- am-SiO<sub>2</sub> with 4.1 F per nm² of surface, ligand transfer F* + B(CH3)3 → CH3* + BF(CH3)2, which hands CH3 to a top Si atom (originally bonded to 3 O and 1 F), 1.45 nm² slab cell: RPBE//r2SCAN+rVV10 (remark: not checked against measurements; one patch of a glass that a learned potential made; the surface is metastable, as it has a lower form) adsorption energy before reaction (negative if bound) 0.45 eV, ΔE<sub>rxn</sub> (separated reactants → separated products) -0.23 eV, ΔE<sub>rxn</sub> (separated reactants → adsorbed products, before desorption) 0.44 eV, product desorption energy -0.66 eV